DFT results

monoclinic Sr$_{2}$LuBiO$_{6}$ (space group C2/m) was studied in DFT (PBEsol) (remark: doubtful), where its electron band mass equals 0.47 m₀.
W4S2Te3Se3 (space group Pm) was studied in rVV10, where its electron band mass equals 0.53 m₀.
Within DFT (PBEsol), orthorhombic H$_{3}$GaNF$_{3}$ (space group Aem2) is found to have an electron band mass of 0.54 m₀.
BAlN2 (space group Pca21) (+1.5% biaxial strain in the (001) plane) was studied in DFT (r2SCAN), where its electron band mass equals 0.68 m₀.
COS (space group R3m) (+2% biaxial strain in the (10-10) plane, other dimensions held) was studied in r2SCAN+D3(BJ), where its electron band mass equals 1.73 m₀.
Within r2SCAN+D3(BJ), monoclinic Hf$_{4}$SnS$_{10}$ (space group C2/m) is found to have an electron band mass of 0.57 m₀.
Within DFT (r2SCAN), C4H5N3O2 (space group P1) (-2% uniaxial strain along [010]) (remark: doubtful) is found to have an electron band mass of 2.71 m₀.
Within SCAN, monoclinic LiSeAsS (space group Cm) (+1% biaxial strain in the (100) plane) is found to have an electron band mass of 0.13 m₀.